Simulation summary

RPBE gives Al substituting for Ti at the Σ3 (112)[1-10] symmetric tilt grain boundary in rock-salt TiN (solute concentration at the boundary of 1 atom/0.88 nm²) (remark: not checked against measurements) a lowest segregation energy, referenced to a substitutional site in bulk TiN (negative values favour segregation) of -0.09 eV.